DFT results

According to B3LYP-D4/C-PCM with no outer waters, aqueous [WOF2(OH)3]²⁻ (octahedral, doublet) has a minimum tungsten-to-fluorine bond distance of 2.029 angstrom, a largest tungsten–fluorine bond distance of 2.079 angstrom, a bond distance between tungsten and the oxo oxygen of 1.757 angstrom, a shortest W–O(hydroxide) distance of 1.999 angstrom and a longest W–OH bond length of 2.032 angstrom.